Task: estimate the LDA result for Mg₂Zn₃S₄Te in R3m, rhombohedral (biaxially strained by -0.75% in the (0001) plane).
Answer: E(ε) − E(0) 0.940 meV per atom and mean in-plane stress σ∥ (positive = tensile) -0.926 GPa

Task: estimate the PBEsol result for BeZnS2 in P3m1 (-3% uniaxial strain along [1-100]).
Answer: computed lowest direct bandgap 3.000 eV

Q: What does LDA+SOC give for Rh in P6₃/mmc, hexagonal (remark: doubtful)?
A: The near-Fermi-level density of states (DOS, window half-width ≈ 0.2 eV) is 1.380 states/eV per atom.

Q: What does r2SCAN give for PbCd₂SeTe₂ in Cm, monoclinic (uniaxial [010] strain of -1.5%)?
A: The average volume per atom is 36.2 Å³ per atom.

Task: estimate the PBEsol result for TaWV₂Ge₂ in P4mm, tetragonal (remark: doubtful: the cell is unstable against strain in DFT).
Answer: C11 200.3 GPa, C12 281.6 GPa, C13 158.3 GPa, C33 371.1 GPa and C44 70.91 GPa

Task: estimate the PET-MAD-S 1.6+D3(BJ) (machine-learned potential) result for Po3SeS5 in P1.
Answer: shear modulus (VRH average) 12.71 GPa, Young's modulus (Voigt–Reuss–Hill average) 32.94 GPa, maximum phonon frequency at Γ (simulation cell) 425.9 cm^-1, mixing energy relative to PoSe₂ and PoS₂ in the C2/m structure 4.373 meV per atom, isotropic Poisson ratio (VRH) 0.296 and polycrystalline longitudinal elastic wave velocity vl 2.738 km s⁻¹

Q: What does r2SCAN give for Ti2VSi3 in Amm2 (+1.6% biaxial strain in the (100) plane, other dimensions held)?
A: The near-Fermi-level density of states (DOS, window half-width ≈ 0.2 eV) is 0.591 states/eV per atom, the E(ε) − E(0) is 6.982 meV per atom and the mean in-plane stress σ∥ (positive = tensile) is 4.803 GPa.

Q: What does LDA give for CaCuSiGe₂ in I4mm, tetragonal (remark: doubtful: it includes the strain energy of another functional's geometry)?
A: The formation energy is -0.34 eV per atom.

Q: What does GLLB-SC give for PbZnSSe in P3m1?
A: The CBM effective mass is 0.21 m_0.

Task: estimate the PET-MAD-S 1.6 (machine-learned potential) result for NbCu in P6₃/mmc, hexagonal (remark: doubtful: it relaxed to a cell whose proportions differ from the given one's by over 8%; without LO-TO splitting).
Answer: ω_max(Γ) 239 cm^-1

Task: estimate the PET-OMat-S+D3(BJ) (machine-learned potential) result for BeCdSe₂ in P4̄m2, tetragonal.
Answer: average volume per atom 22.1 Å³ per atom

Q: What does LDA give for Co9NiIr2 in P-62m?
A: The magnetization M is 1.19 μB/atom.

Task: estimate the MACE-MPA-0+D3(BJ) (machine-learned potential) result for Sn2S3Te in P-3m1.
Answer: formation energy -0.41 eV per atom

Task: estimate the PBEsol result for CoPtSi₄ in R3̄m, rhombohedral.
Answer: C33 264.5 GPa, C44 52.85 GPa, polarization-averaged intraband plasma energy 4.964 eV, free-carrier plasma energy in the ab plane 5.196 eV, c-axis Drude plasma frequency 4.464 eV and (ρλ)_avg over directions 17.17 10⁻¹⁶ Ω m²

Q: What does r2SCAN give for Cs₂SnBrCl₃I₂ in Fmm2, orthorhombic (remark: doubtful)?
A: The hole effective mass mh* harmonically averaged over directions is 1.029 m_0.

Task: estimate the r2SCAN result for CaLaPd₂As₂ in P3̄m1, trigonal.
Answer: length of lattice vector a 4.313 Å, unit-cell parameter c 8.151 Å, ρ_calc 6.851 g/cm3 and average nearest-neighbor distance 2.724 Å

Task: estimate the HSE06 result for CaAgGaSe2S in P1.
Answer: average volume per atom 24.7 Å³ per atom

Q: What does PBEsol give for SnAlSe in P4/nmm (remark: doubtful: the cell is unstable against strain in DFT)?
A: The C11 is 68.77 GPa, the C12 is 88.89 GPa, the C13 is 25.01 GPa, the C33 is 80.67 GPa and the C44 is 2.73 GPa.

Task: estimate the PBEsol result for NiB in Pnma.
Answer: near-Fermi-level density of states (DOS, window half-width ≈ 0.2 eV) 0.407 states/eV per atom

Q: What does PBEsol0 give for In₃Al₂P₂Sb₃ in R3m, rhombohedral (biaxially strained by -3% in the (0001) plane)?
A: The computed energy gap is 0.97 eV.

Task: estimate the PBEsol result for Sc₄Cu₃ in R3̄m, rhombohedral.
Answer: C33 118.4 GPa, C44 34.54 GPa, isotropic Poisson ratio (VRH) 0.336, polycrystalline longitudinal elastic wave velocity vl 4.945 km s⁻¹, vt (polycrystal) 2.460 km s⁻¹ and ΘD (elastic) 312.2 K

Task: estimate the PET-OMAD-S (machine-learned potential) result for Ba₂AlGa₃Te₈ in P4̄2m, tetragonal.
Answer: bulk modulus B 23 GPa

Q: What does evGW@r²SCAN give for Mg₃Cd₃Se₂Te₄ in P3m1, trigonal?
A: The computed lowest direct bandgap is 2.262 eV.

Task: estimate the MACE-MPA-0 (machine-learned potential) result for La4Ni2Zn2BC in I4/mmm.
Answer: formation energy -0.25 eV per atom

Q: What does DD-RSH-CAM give for NaCa₂CsCl₆ in R3, rhombohedral?
A: The computed lowest direct bandgap is 8.714 eV.

Task: estimate the r2SCAN result for La₂AgNiSb₂ in P6̄m2, hexagonal.
Answer: average volume per atom 25.6 Å³ per atom

Task: estimate the PBEsol result for Mo3Cu in Pm-3n (on the lattice of Mo3Al) (remark: doubtful: the average over energy may be far from the value at the Fermi level itself, and can even change the other way).
Answer: near-Fermi-level density of states (DOS, window half-width ≈ 0.2 eV) 0.813 states/eV per atom

Task: estimate the GW (G0W0 from r²SCAN) result for Ba2AuSb in R-3m.
Answer: computed lowest direct bandgap 1.490 eV

Q: What does r2SCAN give for Pb₄SSe₂Te in R3m, rhombohedral (remark: doubtful)?
A: The CBM effective mass is 0.16 m_0.

Task: estimate the DD-r²SCANH result for BeMgCd₂Te₄ in P4̄2m, tetragonal (+1.6% (001) biaxial strain, out-of-plane dimension fixed).
Answer: computed lowest direct bandgap 2.614 eV

Q: What does PBEsol give for V₃Au₅ in Amm2, orthorhombic (remark: doubtful)?
A: The average volume per atom is 15.7 Å³ per atom.

Task: estimate the r2SCAN result for K2NiF4-type Rb₂ZnF₄ in I4/mmm, tetragonal.
Answer: formation energy -2.87 eV per atom